DFT results

Within DFT-LDA, polar orthorhombic (Pca21) HfO2 (epitaxial constraint: polar phase (011), biaxial strain +2%, orientation chosen by lowest energy for this phase) (remark: not checked against measurements) is found to have an energy relative to the polar Pca21 film of 0.0 meV per formula unit. Within DFT (PBEsol), Ca-doped polar orthorhombic HfO2 (Pca2₁) with Ca on 3.12% of cation sites and charge-compensating vacancies on 1.56% of O sites (epitaxial constraint: polar phase (001), biaxial strain +3%, orientation of lowest energy for this phase, 1 SQS, Hf31CaO63) (remark: not checked against measurements) is found to have an energy relative to the polar Pca21 film of -25.3 meV per formula unit.